Relaxed structures from a DFT study of the gas-phase protolysis NiCp2 + CH3C(O)OH → Ni(CH3C(O)O)Cp + CpH

They can include metastable forms and fragments. Learned potentials proposed many of the starting structures.

A free molecule (7 C, 8 H, 1 Ni and 2 O atoms, triplet), relaxed in ωB97X-D3(BJ):
18
pbc="F F F"
Ni -0.128 0.146 0.159
C 1.984 -2.141 -2.145
H 2.887 -1.621 -2.489
H 1.366 -2.374 -3.027
H 2.237 -3.082 -1.64
C 1.181 -1.252 -1.236
O 0.472 -1.745 -0.303
O 1.175 0.009 -1.402
C -1.871 1.425 0.287
H -2.538 1.605 -0.556
C -1.997 0.372 1.245
H -2.769 -0.397 1.254
C -0.915 0.479 2.157
H -0.709 -0.193 2.991
C -0.117 1.598 1.765
H 0.797 1.935 2.255
C -0.718 2.189 0.619
H -0.336 3.047 0.065

A free molecule (7 C, 8 H, 1 Ni and 2 O atoms, singlet), relaxed in ωB97X-D3(BJ):
18
pbc="F F F"
Ni 0.2 0.12 -0.059
C -3.171 -1.565 0.532
H -3.86 -1.197 -0.244
H -3.577 -1.289 1.514
H -3.086 -2.654 0.431
C -1.834 -0.914 0.319
O -1.552 0.204 0.857
O -0.954 -1.445 -0.43
C 1.94 0.202 -1.279
H 2.067 -0.425 -2.161
C 2.359 -0.138 0.054
H 2.839 -1.071 0.35
C 1.982 0.918 0.906
H 2.114 0.957 1.987
C 1.326 1.914 0.105
H 0.894 2.843 0.479
C 1.362 1.499 -1.254
H 0.952 2.041 -2.106

The reactants' complex (12 C, 14 H, 1 Ni and 2 O atoms, triplet), relaxed in ωB97X-D3(BJ):
29
pbc="F F F"
Ni 0.614 -0.262 1.172
C -0.651 -1.778 2.135
H -1.232 -1.583 3.036
C -1.097 -1.592 0.796
H -2.086 -1.245 0.495
C -0.028 -1.949 -0.079
H -0.039 -1.906 -1.169
C 1.075 -2.356 0.723
H 2.049 -2.675 0.352
C 0.691 -2.253 2.09
H 1.319 -2.48 2.951
C 0.206 1.882 0.896
H -0.762 2.286 0.596
C 0.637 1.661 2.235
H 0.052 1.85 3.135
C 1.96 1.139 2.191
H 2.565 0.854 3.051
C 2.347 1.035 0.824
H 3.298 0.654 0.453
C 1.264 1.494 0.022
H 1.249 1.523 -1.068
C -2.183 0.918 -3.904
H -2.479 1.968 -3.762
H -1.743 0.781 -4.899
H -3.09 0.303 -3.804
C -1.186 0.525 -2.847
O -0.067 0.119 -3.053
O -1.688 0.678 -1.603
H -0.998 0.407 -0.968
